Calculated properties

GB diffusion of Co in bcc Nb (along the Σ5(210)[001] STGB) by DFT-r2SCAN (remark: this method missed its lab check) -> energy of substitutional Co above the most favourable Co configuration there 0.21 eV, energy of the Co_Nb–v_Nb pair above the most favourable Co configuration there 0.92 eV, excess energy of interstitial or interstitialcy Co over the most favorable Co state there 0.00 eV